DFT results

| compound | space group | case | method | remark | result |
|---|---|---|---|---|---|
| Mo5W | P4/mmm, no. 123 | ε = -2.4% along [001], all other strain components zero | DFT-PBE | - | density of states within about 0.2 eV of the Fermi energy 0.561 states/eV per atom |
| PdIr2 | I4/mmm, no. 139 | -3% axial strain in the [001] direction | SCAN | - | density of states within about 0.2 eV of the Fermi energy 1.019 states/eV per atom; strain energy 11.70 meV atom⁻¹; σ_uniaxial (tensile > 0) -9.307 GPa |
| Sn8CuAu | C222, no. 21 | ε = +1% along [010], all other strain components zero | PBE+D3(BJ) | - | density of states within about 0.2 eV of the Fermi energy 0.438 states/eV per atom; strain energy 0.637 meV atom⁻¹; σ_uniaxial (tensile > 0) 0.820 GPa |
| GaCrP | P-62m | +0.8% uniaxial strain along [1-100] | DFT-PBE | - | density of states within about 0.2 eV of the Fermi energy 0.712 states/eV per atom; spin polarization near EF -1.83 %; max. atomic spin moment ms 0.993 Bohr magnetons |
| Hf2TaS4Se2 | P-3m1, no. 164 | - | DFT (LDA) | - | density of states within about 0.2 eV of the Fermi energy 0.297 states/eV per atom |
| InGa4AsSb4 | R3m | - | DFT-r2SCAN | doubtful | density of states within about 0.2 eV of the Fermi energy 0.033 states/eV per atom |
| NbN | Fm-3m | - | DFT-PBEsol | - | density of states within about 0.2 eV of the Fermi energy 0.475 states/eV per atom |
| MoAsI | P-6m2, no. 187 | - | DFT (LDA) | - | density of states within about 0.2 eV of the Fermi energy 0.930 states/eV per atom |
| MoWN2 | P-3m1, no. 164 | biaxially strained by +1% in the (0001) plane, cell otherwise fixed | DFT-PBE | - | density of states within about 0.2 eV of the Fermi energy 0.456 states/eV per atom; average Fermi velocity 7.079 10⁵ m/s; strain energy 4.405 meV atom⁻¹; avg. in-plane stress (+ = tension) 7.651 GPa |
| TlTi3C | Pm-3m, no. 221 | same cell size and shape as Ti3AlC | RPBE | - | density of states within about 0.2 eV of the Fermi energy 0.767 states/eV per atom |
| Hf3ZrN4 | Imm2 | - | DFT-PBE | - | density of states within about 0.2 eV of the Fermi energy 0.252 states/eV per atom |
| GeZnTe2 | R-3m, no. 166 | - | WC | - | density of states within about 0.2 eV of the Fermi energy 0.311 states/eV per atom; average Fermi velocity 6.998 10⁵ m/s |